First-principles data

Within a photodiode's simulation (drift-diffusion, with HSE06's gap and AMSET on r2SCAN's bands), CuMg2AlTe4 (I-42m) (wavelength: 355, thickness: 2000, diameter: 80, bias: 5, gap: HSE06, bands: semilocal) is found to have a photodetector bandwidth of 11.49 GHz, a quantum efficiency η at λ = 355 nm of 100 %, a bandwidth-efficiency product (BEP) of 11.49 GHz and a saturation photocurrent density of 687.1 A/cm².

Within r²SCAN, Mg2NbO2F3 (Imm2) is found to have a BTE-calculated LTC along the a axis at 300 K using r2SCAN of 23.31 W m-1 K-1, a phonon thermal conductivity along b at 300 K from r²SCAN Boltzmann transport calculations of 4.17 W m-1 K-1, a phonon thermal conductivity along the c axis at 300 K from r2SCAN Boltzmann transport calculations of 13.96 W m-1 K-1, a κ-weighted median phonon MFP (r2SCAN, BTE, 300 K) of 24.6 nm, a κL (avg., isotopically pure, 300 K, r2SCAN-BTE) of 13.95 W m-1 K-1 and a four-phonon scattering rate of heat-carrying phonons normalized to their total rate at 300 K (Boltzmann equation, r2SCAN functional) of 5.5 %.

CuMoO2 (R-3m) was studied in r²SCAN, where its G-modulus equals 80 GPa and its Young's modulus equals 213 GPa.

Within r²SCAN, Nb9PS8 (P-6m2) is found to have a calculated E_gap of 0.0 eV.